## Sr2HfTiO6 in #12
LAK results
mean electron mass: 0.85 m_e

## Ba2ZrPbO6 in #225, -0.75% (111) biaxial strain
PBEsol results
mean electron mass: 0.37 m_e

## Fe2Co2PdPtMnNi in #160, at 3 gigapascals
optB86b-vdW results
net moment: 1.72 μB/atom

## MgZn2Se3 in #156
MACE-MPA-0 (machine-learned potential) results
elastic constant C44: 18.24 GPa

## GaY2BBi4 in #156
PBE results
energy of formation: 0.20 eV/atom

## Fe2CoNi in #123
r²SCAN+rVV10 results
density of states at the Fermi level: 0.911 states/eV per atom
mean Fermi velocity: 3.584 10⁵ m/s
spin polarisation near the Fermi level: -71.00 %
largest spin moment on one atom: 2.848 μB

## NaO in #71, -2.4% (010) biaxial strain
r²SCAN+D3(BJ) results
hole mass (harmonic mean over directions): 2.662 m_e
energy relative to the unstrained cell: 5.339 meV/atom
mean in-plane stress, positive in tension: -2.778 GPa

## Ga2BiSb3Te9, two-dimensional structure
HSE06 results
remark: doubtful: the step to a band edge, which was taken from another method's bands, may not hold here
ionization energy: 5.26 eV